DFT results

1. CH₃CH(CH₂)CH₃(ads) → CH₃C(CH₂)CH₃(ads) + H(ads) on θ-CuAl₂(001) (Al termination, N precoverage 8.2 nm⁻²), 1.46 nm² cell: optB88-vdW//rev-vdW-DF2 (remark: the same calculation in rev-vdW-DF2 missed its lab check on clean surfaces' barriers; the surface itself rearranges; the layer rearranges into a higher form than its reference, and a lower one may exist; the layer has a lower arrangement that the search missed; the search may have missed a lower arrangement of the layer; may include a further rebuilding of the surface) energy barrier for the surface reaction from the adsorbed initial state 0.87 eV
2. decomposition of chemisorbed or physisorbed CHCHC(CC)CC to surface-bound CCHC(CC)CC and H on Al/Ru-terminated RuAl(110): r2SCAN+rVV10//rev-vdW-DF2 (remark: the same calculation in rev-vdW-DF2 missed its lab check; the slab's lower magnetic state isn't used) energy barrier for the surface reaction from the adsorbed initial state 0.44 eV
3. the reaction Mo((CH3)3CN)2Cl2* → Mo(CH3C(CH2)(CH3)N)((CH3)3CN)Cl2* + H* on Mo(110) precovered with 14.3 Al per nm², 1.75 nm² cell: r2SCAN+rVV10//rev-vdW-DF2 (remark: the same calculation in rev-vdW-DF2 missed its lab check on clean surfaces' barriers; an adsorbed state may be short-lived; it may split as it lands) energy barrier for the surface reaction from the adsorbed initial state 0.95 eV
4. reaction Ir(CH2CHCHCH2)(Cp)* → Ir(CH2CHCCH2)(Cp)* + H* on Ir(211) precovered with 7.7 O per nm², 1.82 nm² cell: optB88-vdW//rev-vdW-DF2 (remark: the same calculation in rev-vdW-DF2 missed its lab check on clean surfaces' barriers; the barrier may be too high, as the path starts above the reactants' lowest state) energy barrier for the surface reaction from the adsorbed initial state 1.47 eV, TS energy vs. gas-phase reactant -0.89 eV
5. the reaction PH* → H* + P* on Rh(100): optB88-vdW//rev-vdW-DF2 (remark: the same calculation in rev-vdW-DF2 missed its lab check; the saddle is mainly another motion than the bond's breaking) energy barrier for the surface reaction from the adsorbed initial state 0.61 eV
6. reaction Pt(CH3)3(Cp)* → Pt(cyclo[CCHCHCHCH])(CH3)3* + H* on Si-terminated PtSi(011) (axes b < a < c) precovered with 5.7 Cl per nm², 1.58 nm² cell: RPBE//rev-vdW-DF2 (remark: the surface itself rearranges; the layer rearranges into a higher form than its reference, and a lower one may exist; the reactant is unbound in this method, so this means little) energy barrier for the surface reaction from the adsorbed initial state 2.52 eV
7. reaction Al(CH3)3* → Al(CH3)2* + CH3* on Al-terminated γ-TiAl(110) precovered with 8.8 CH3 per nm², 1.37 nm² cell: optB88-vdW//rev-vdW-DF2 (remark: the same calculation in rev-vdW-DF2 missed its lab check on clean surfaces' barriers; the surface itself rearranges; an adsorbed state may be short-lived; it may split as it lands; the layer has a lower arrangement that the search missed; the saddle has no imaginary mode on a rigid slab; the layer rearranges into a higher form than its reference, and a lower one may exist; the search may have missed a lower arrangement of the layer; may include a further rebuilding of the surface; the layer is metastable) energy barrier for the surface reaction from the adsorbed initial state 2.50 eV
8. SiH₂Cl₂(ads) → SiHCl₂(ads) + H(ads) on Si-terminated CoSi₂(111), CO-precovered at 3.6 nm⁻², 1.12 nm² cell: rev-vdW-DF2 (remark: this method missed its lab check on clean surfaces' barriers) energy barrier for the surface reaction from the adsorbed initial state 0.81 eV, transition-state energy relative to the separately adsorbed products 1.25 eV, TS energy vs. gas-phase reactant 0.36 eV
9. *CH₃CCHCCH₃ → *CH₃CCHCCH₂ + *H on NiAl(100) (Al-terminated): r2SCAN+rVV10//rev-vdW-DF2 (remark: the same calculation in rev-vdW-DF2 missed its lab check) energy barrier for the surface reaction from the adsorbed initial state 1.26 eV
10. NH₂* → NH* + H* on D0₂₃-ZrAl₃(110), Al-terminated: optB88-vdW//rev-vdW-DF2 (remark: the same calculation in rev-vdW-DF2 missed its lab check) energy barrier for the surface reaction from the adsorbed initial state 1.36 eV
11. the reaction CH3CH(CH3)NCHCH3* → CH3CH(CH3)NCCH3* + H* on Al-terminated Ni2Al3(10-11): RPBE//rev-vdW-DF2 energy barrier for the surface reaction from the adsorbed initial state 0.47 eV, TS energy vs. gas-phase reactant -0.59 eV
12. reaction Ti(HCl)(NH2)CpCl* → Ti(NH2)CpCl* + HCl* on N/Ti-terminated TiN(100): r2SCAN+rVV10//rev-vdW-DF2 (remark: the same calculation in rev-vdW-DF2 missed its lab check; close to its periodic image, so may depend on the cell's size; a reactant or product has no intact minimum) energy barrier for the surface reaction from the adsorbed initial state 0.27 eV
13. reaction Ir(CO)* → Ir* + CO* on Si-terminated IrSi(011) (axes b < a < c) precovered with 15.3 Si per nm², 1.57 nm² cell: optB88-vdW//rev-vdW-DF2 (remark: the same calculation in rev-vdW-DF2 missed its lab check on clean surfaces' barriers; the surface itself rearranges; the layer rearranges into a lower form than its reference; an adsorbed state may be short-lived; the barrier may be far too high, as the path may not begin at the reactant's lowest pose; the layer is metastable; only an estimate, as no saddle converged) energy barrier for the surface reaction from the adsorbed initial state 0.63 eV
14. cleavage of Si₂H₆* to 2 SiH₃* on Si-terminated tetragonal WSi₂(112) at 12.9 nm⁻² O precoverage, 1.24 nm² cell: optB88-vdW//rev-vdW-DF2 (remark: the same calculation in rev-vdW-DF2 missed its lab check on clean surfaces' barriers; the surface itself rearranges; may include a further rebuilding of the surface; only an estimate, as no saddle converged) energy barrier for the surface reaction from the adsorbed initial state 3.07 eV, transition-state energy relative to the separately adsorbed products 3.14 eV, TS energy vs. gas-phase reactant 2.33 eV
15. the reaction (CH3)3CNH2* → CH3C(CH2)(CH3)NH2* + H* on Ru(0001) precovered with 3.1 Me-amd per nm², 1.59 nm² cell, Me-amd: N,N'-dimethylacetamidinate: r2SCAN+rVV10//rev-vdW-DF2 (remark: the same calculation in rev-vdW-DF2 missed its lab check on clean surfaces' barriers) energy barrier for the surface reaction from the adsorbed initial state 0.90 eV, TS energy vs. gas-phase reactant 0.47 eV
16. reaction RhF5* → RhF4* + F* on Si-terminated MnP-type RhSi(011) (axes b < a < c) precovered with 7.6 F per nm², 1.58 nm² cell: optB88-vdW//rev-vdW-DF2 (remark: the same calculation in rev-vdW-DF2 missed its lab check on clean surfaces' barriers; the surface itself rearranges; the layer rearranges into a higher form than its reference, and a lower one may exist; an adsorbed state may be short-lived; the search may have missed a lower arrangement of the layer) energy barrier for the surface reaction from the adsorbed initial state 0.10 eV